Calculated properties

## monoclinic ordered W0.5Mo0.5Si2(100) in C2/m, monoclinic, d_slab = 7.8 Å
GGA-PBEsol results
surface energy σ: 2.67 J m-2

## delta-tungsten mononitride(11-20) in P-6m2, hexagonal, d_slab = 7.1 Å
GGA-PBEsol results
surface energy σ: 2.18 J m-2

## trigonal B2AlP2As(11-20) in P3m1, trigonal, d_slab = 7.0 Å
GGA-PBE results
surface energy σ: 0.85 J m-2

## monoclinic AlBN2(010) in Cm, monoclinic, d_slab = 4.0 Å
PET-MAD-S 1.6 (machine-learned potential) results
surface energy σ: 2.78 J m-2

## trigonal magnesium germanium nitride(11-20) in P3m1, trigonal, d_slab = 9.6 Å
GGA-PBE results
remark: doubtful: it includes the strain energy of another functional's geometry
surface energy σ: 1.07 J m-2

## rhombohedral ordered Mg0.5Zn0.5O(11-20) in R-3m, rhombohedral, d_slab = 4.5 Å
r²SCAN results
surface energy σ: 2.23 J m-2

## cubic SnAgLi2(110) in Fm-3m, cubic, d_slab = 4.5 Å
DFT-LDA results
surface energy σ: 0.64 J m-2

## BaSi2 in P6/mmm, (11-20) surface, 6.1 Å film
GGA-PBE results
remark: doubtful: it includes the strain energy of another functional's geometry
surface energy σ: 0.44 J m-2

## KAlTi2O6 in Amm2, (110) surface, 6.4 Å film
r²SCAN results
remark: doubtful: it includes the strain energy of another functional's geometry
surface energy σ: 1.20 J m-2

## orthorhombic TiGeSi(110) in Fdd2, orthorhombic, d_slab = 8.5 Å
GGA-PBEsol results
surface energy σ: 1.78 J m-2

## tetragonal HfSi4C5(100) in I-4, tetragonal, d_slab = 3.5 Å
MS2 results
remark: doubtful: it includes the strain energy of another functional's geometry
surface energy σ: 2.80 J m-2

## B1 lanthanum monoselenide(110), d_slab = 12.8 Å
r²SCAN+D3(BJ) results
surface energy σ: 1.13 J m-2

## trigonal AlGaInP3(11-20) in P3m1, trigonal, d_slab = 4.0 Å
PET-MAD-S 1.6 (machine-learned potential) results
surface energy σ: 0.67 J m-2

## orthorhombic InSc2N3(001) in Immm, orthorhombic, d_slab = 4.8 Å
MACE-MPA-0 (machine-learned potential) results
surface energy σ: 2.89 J m-2

## trigonal PdCo2(11-20) in P-3m1, trigonal, d_slab = 6.4 Å
MEAM (force field) results
surface energy σ: 2.07 J m-2

## monoclinic AlIn2Cu3O6(100) in C2/m, monoclinic, d_slab = 15.2 Å
MACE-MPA-0 (machine-learned potential) results
surface energy σ: 1.18 J m-2

## cubic AlPdLi2(110) in F-43m, cubic, d_slab = 10.8 Å
r²SCAN results
remark: doubtful: it includes the strain energy of another functional's geometry
surface energy σ: 0.99 J m-2

## trigonal Be2CaAs2(11-20) in P-3m1, trigonal, d_slab = 9.5 Å
PET-OMat-S+D3(BJ) (machine-learned potential) results
surface energy σ: 1.00 J m-2

## orthorhombic GeZrO4(100) in Cmmm, orthorhombic, d_slab = 13.2 Å
GGA-PBE results
surface energy σ: 0.72 J m-2

## tetragonal IrNa4O4(001) in I4/m, tetragonal, d_slab = 4.7 Å
SevenNet-l3i5 (machine-learned potential) results
surface energy σ: 0.45 J m-2

## hexagonal zirconium nitride(10-10) in P63/mmc, hexagonal, d_slab = 5.5 Å
GGA-PBE results
remark: doubtful: it includes the strain energy of another functional's geometry
surface energy σ: 1.97 J m-2

## orthorhombic Al2Mo(010) in Cmmm, orthorhombic, d_slab = 18.2 Å
GGA-PBE results
surface energy σ: 1.83 J m-2

## monoclinic Ti2SiTe6(010) in C2/m, monoclinic, d_slab = 5.4 Å
GGA-PBE results
surface energy σ: 0.46 J m-2

## tetragonal ZnCd2Te3(100) in I-4m2, tetragonal, d_slab = 6.9 Å
PET-MAD-S 1.6+D3(BJ) (machine-learned potential) results
surface energy σ: 0.44 J m-2

## InGa4As5 in R3m, (11-20) surface, 6.1 Å film
DFT-LDA results
remark: doubtful: it includes the strain energy of another functional's geometry
surface energy σ: 0.77 J m-2

## tetragonal SnTiSr2O6(100) in I4/m, tetragonal, d_slab = 11.3 Å
SevenNet-l3i5 (machine-learned potential) results
surface energy σ: 0.98 J m-2

## beta-brass (ZnCu), (110) surface plane, d_slab = 6.3 Å
PET-OMAD-S (machine-learned potential) results
surface energy σ: 1.30 J m-2

## In2GaNAs2 in Imm2, (100) surface, 7.8 Å film
SevenNet-l3i5 (machine-learned potential) results
surface energy σ: 0.27 J m-2

## L12 Ag3Mg(111) in Pm-3m, cubic, d_slab = 4.7 Å
EAM (force field) results
surface energy σ: 0.74 J m-2

## rhombohedral ordered In0.8Al0.2As(11-20) in R3m, rhombohedral, d_slab = 6.5 Å
GGA-PBE results
surface energy σ: 0.50 J m-2

## monoclinic ReVSi4(100) in C2/m, monoclinic, d_slab = 3.9 Å
GGA-PBE results
surface energy σ: 2.22 J m-2

## trigonal WHfC(11-20) in P3m1, trigonal, d_slab = 4.6 Å
GGA-PBEsol results
surface energy σ: 3.15 J m-2